Simulation summary

Within PET-MAD-S 1.6 (machine-learned potential), CsScBr<sub>2</sub>Cl (No. 123) is found to have a formation energy from the elements of -2.05 eV per atom.
The (11-20) surface of Pb<sub>3</sub>SSe<sub>2</sub> (No. 164) (4.3 Å thick layer) was studied in DFT (PBE), where its ionization potential equals 4.81 eV.
Within rev-vdW-DF2, a P substitutional on Se in ZrTiS<sub>3</sub>Se (No. 156) (site fraction 1/4) (remark: doubtful) is found to have a net spin magnetic moment per cell of 0.268 μ_B and a highest spin moment of any atom of 0.028 μ_B.
The (001) surface of B20 MnSi (No. 198) (4.5 Å thick layer) was studied in DFT (PBEsol), where its E<sub>vac</sub> − E<sub>F</sub> equals 4.46 eV.